## monoclinic Sb1 Sc4 Te4 [C2/m, monoclinic]
r2SCAN results
distance from tellurium to the closest atom in its first coordination shell: 2.902 Å
longest Te bond length in the first coordination shell: 2.972 Å

## orthorhombic Cu1 Hf1 Ti1 [Cmmm, orthorhombic]
r2SCAN results
formation enthalpy: -0.11 eV atom⁻¹

## AuAg2 [Immm]
PBEsol results
a-axis length: 2.864 Å
unit-cell parameter b: 4.073 Å
c-axis length: 8.592 Å
density: 13.68 g/cm³
mean nearest-neighbor separation: 2.863 Å

## WCo4NiSi9 [R3m], -2.4% uniaxial strain along [1-100]
PBEsol results
near-Fermi-level density of states (DOS, window half-width ≈ 0.4 eV): 0.340 states/eV per atom
ΔE vs. the undeformed cell: 5.644 meV/atom
σ (uniaxial, tension positive): -5.693 GPa

## CaSb4 [P21/c]
HSEsol results
computed minimum direct band gap: 0.986 eV

## MgY2 [I4/mmm]
HSE06 results
computed bandgap: 0.00 eV

## trigonal As1 O6 Sb1 Sr1 [P312, trigonal], +1.5% shear strain between [1-100] and [0001]
HSE06 results
computed minimum direct band gap: 5.169 eV
median of the optical transition energies: 11.94 eV

## hexagonal vanadium disulfide (VS2) [P-6m2, hexagonal]
PBEsol+DMFT results
long-time d-shell moment in the paramagnet (maximum over sites): 0.475 Bohr magnetons
largest unscreened (instantaneous) d-shell local moment: 1.804 Bohr magnetons
QP mass enhancement: 1.488

## orthorhombic Ge2 S3 [Pnma, orthorhombic]
r2SCAN+rVV10 results
a-axis length: 8.728 Å
unit-cell parameter b: 3.470 Å
c-axis length: 13.62 Å
density: 3.888 g/cm³
mean nearest-neighbor separation: 2.390 Å

## tetragonal Fe5 Ge1 Ta4 [P4/mmm, tetragonal], on the lattice of V4Fe5Ge
MS-B86bl results
magnetic moment: 0.39 μB/atom

## cubic Co2 Mn1 [Fd-3m, cubic]
TM results
near-Fermi-level density of states (DOS, window half-width ≈ 0.2 eV): 0.973 states/eV per atom
degree of spin polarisation around EF: -67.85 %
max. atomic spin moment ms: 3.490 Bohr magnetons

## trigonal Al3 As6 Ga2 In1 [P3m1, trigonal], -0.8% uniaxial strain along [11-20]
DD-r2SCANH results
computed minimum direct band gap: 1.401 eV

## monoclinic Ca1 Fe1 N2 Sr1 [C2/m, monoclinic], -2.25% uniaxial strain along [100], other dimensions held
PBEsol results
magnetic moment: 0.00 μB/atom

## MgHf2Pt4Zn [R-3m], +2.4% uniaxial strain along [0001]
MACE-MPA-0 (machine-learned potential) results
ΔE vs. the undeformed cell: 3.984 meV/atom
σ (uniaxial, tension positive): 2.760 GPa

## tetragonal SrHfO3 [I4/mcm], +0.75% uniaxial strain along [110]
PBEsol results
CBM effective mass: 0.62 m₀

## triclinic Ga1 Ge1 In2 Zn2 [P-1, triclinic], P-1 order with 33% unlike pairs
HSE06 results
computed bandgap: 0.00 eV